Computed values

| compound | system | theory | remark | rate constant at 200 °C expressed as log₁₀(k/s⁻¹) | rate constant at 300 °C expressed as log₁₀(k/s⁻¹) | rate constant at 400 °C expressed as log₁₀(k/s⁻¹) |
|---|---|---|---|---|---|---|
| N penetration into stepped Ir(211) | nitrogen at 1.4 atoms per nm², moving from its lowest energy minimum at depths up to 2.15 Å to its lowest at depths of 2.15 to 4.3 Å | r2SCAN+rVV10 + harmonic transition-state theory on rescaled rev-vdW-DF2 geometries and vibrations | - | -18.3 | -12.8 | -9.0 |
| outward diffusion of F at the Si-terminated C54-TiSi2(111) surface | axes a < b < c, the most weakly bound atom of an adsorbed layer of 4.4 F atoms/nm² (3 per cell), with the others left on the surface, from its most stable site 2.15 to 4.3 Å deep to that up to 2.15 Å deep | RPBE + harmonic transition-state theory on rescaled rev-vdW-DF2 geometries and vibrations | not checked against measurements; the clean surface is partly reconstructed; a lower route may have been missed | 9.4 | 10.0 | 10.5 |
| outward hydrogen transport at the (111)-oriented palladium surface | 1.7 H atoms/nm², from the most stable subsurface site within 2.15 Å of the surface to the most stable surface site, tunneling neglected | r2SCAN+rVV10 + harmonic transition-state theory on rescaled rev-vdW-DF2 geometries and vibrations | almost no barrier, so only a formal rate | 12.8 | 12.9 | 12.9 |
| outward hydrogen transport at the (110)-oriented molybdenum surface | H coverage 1.8 atoms/nm², from the most stable site at 2.15–4.3 Å depth to the most stable subsurface site up to 2.15 Å deep, tunneling neglected | BEEF-vdW + harmonic transition-state theory on rescaled rev-vdW-DF2 geometries and vibrations | - | 9.6 | 10.3 | 10.8 |
| near-surface diffusion of O away from the bulk in Co/Si-terminated CoSi(100) | 1.3 × 10¹⁴ O atoms/cm², migration from the most favorable site 2.15–4.3 Å deep to the most favorable one no deeper than 2.15 Å | RPBE + harmonic transition-state theory on rescaled rev-vdW-DF2 geometries and vibrations | not checked against measurements; a lower route may have been missed | 5.3 | 6.7 | 7.7 |